Computed values

PET-OMat-S (machine-learned potential) run on InGaNAs in Pmn21 finished: formation energy from the elements = -0.11 eV per atom
TM run on Sc2NbB6 in P6/mmm, No. 191 finished: formation energy from the elements = -0.97 eV per atom
PBEsol run on TaNbMoAu in F-43m, No. 216 finished: formation energy from the elements = 0.05 eV per atom
PBEsol run on YLu3Al4 in Im-3m, No. 229 finished: formation energy from the elements = -0.40 eV per atom
MACE-MPA-0 (machine-learned potential) run on CrRh in P4/mmm, No. 123 finished: formation energy from the elements = -0.05 eV per atom
r2SCAN run on HfCrSi2C4 in P3m1 finished: formation energy from the elements = -0.05 eV per atom
PBEsol run on ZrAuLi in I4mm, No. 107 finished: formation energy from the elements = -0.28 eV per atom
SevenNet-0 (machine-learned potential) run on MgTe in F-43m, No. 216 finished: formation energy from the elements = -0.90 eV per atom; vs measured: MgTe (phase not stated): formation enthalpy -50 kcal/mol (298 K)
SevenNet-l3i5 (machine-learned potential) run on Y3PdIn2Al3 in P-62m finished: formation energy from the elements = -0.65 eV per atom
PBEsol run on BaNb2O6 in P4/mmm finished: formation energy from the elements = -2.88 eV per atom
LDA run on ZrMoS3Te in P3m1, No. 156 (remark: doubtful: it includes the strain energy of another functional's geometry) finished: formation energy from the elements = -0.99 eV per atom
TM run on Rh2Ga2Ge in P-3m1, No. 164 (remark: doubtful: the cell isn't fully relaxed) finished: formation energy from the elements = -0.53 eV per atom
MACE-MPA-0 (machine-learned potential) run on SnPbGe2Si2 in P-1, No. 2 finished: formation energy from the elements = 0.16 eV per atom
HSE06 run on PbCd2S2Se in Cmc21, No. 36 finished: formation energy from the elements = -0.65 eV per atom
HSE06 run on Sc4Ga2CN in P-3m1, No. 164 (remark: doubtful: it includes the strain energy of another functional's geometry) finished: formation energy from the elements = -0.99 eV per atom
r2SCAN run on Be3CdZn3Te7 in R3m, No. 160 finished: formation energy from the elements = -0.47 eV per atom
PET-OMAD-S (machine-learned potential) run on NaAlS2 in R-3m, No. 166 finished: formation energy from the elements = -1.23 eV per atom
TM run on Pd4Si in Cmmm, No. 65 finished: formation energy from the elements = -0.46 eV per atom
r²SCAN+SOC run on La2PTe in R-3m, No. 166 finished: formation energy from the elements = -1.91 eV per atom
SCAN run on Ga2AlNP2 in Imm2, No. 44 (remark: doubtful: it includes the strain energy of another functional's geometry) finished: formation energy from the elements = -0.52 eV per atom
GAM run on Ba3Bi4O9 in R32, No. 155 finished: formation energy from the elements = -1.63 eV per atom
r2SCAN run on ZrTi5W2Zn4 in I4/mmm, No. 139 finished: formation energy from the elements = -0.19 eV per atom
PET-MAD-S 1.6+D3(BJ) (machine-learned potential) run on Cs2SrPbCl6 in Fm-3m, No. 225 finished: formation energy from the elements = -2.25 eV per atom
WC run on AuInSn in F-43m, No. 216 finished: formation energy from the elements = -0.16 eV per atom